formula	space group	case	theory	remark	isotropic ²⁷Al hyperfine coupling a [MHz]	axial ²⁷Al hyperfine coupling b (A∥ = a + 2b) [MHz]
wurtzite AlN	P63mc	Mg_Al-V_Al pair, charge -1, spin 3/2, about Cs symmetry, nucleus: Al with 4 N at 1.83 to 1.90 Å, 3.88 Å from the atom with the most spin, mean of 2 alike	DD-PBE0 on HSE06 geometries	the isotropic part lacks core polarization	-7.42	0.41
corundum (Al2O3)	-	Mo_Al, charge +2, spin 1/2, about C1 symmetry, nucleus: Al with 6 O at 1.84 to 1.96 Å, 3.32 Å from the atom with the most spin	HSE06	the isotropic part lacks core polarization	15.5	1.56